{"formula": "RuNiCu", "sg": "Imm2", "case": "+0.8% uniaxial strain along [010]", "xc": "r²SCAN", "maximum first-shell bond length around copper [angstrom]": 2.607, "mean lateral strain ε_lat [%]": -0.315}
{"formula": "Al4Cu2Rh", "sg": "Cmmm, No. 65", "case": "(001) biaxial strain, ε = -2%", "xc": "r²SCAN", "maximum first-shell bond length around copper [angstrom]": 2.985, "lattice strain perpendicular to the (001) planes [%]": 1.641}